Simulation summary

Q: What does HSE06 give for Bi_Hf in monoclinic HfO2 (P2_1/c) (total spin moment of 0 μB in the +1 charge state and 1 μB in the 0 charge state) (remark: one charge is never the lowest (negative U))?
A: The mass-weighted displacement ΔQ between charge states +1 and 0 is 1.58 amu^½ Å and the largest atomic displacement between the +1 and 0 charge states is 0.13 Å.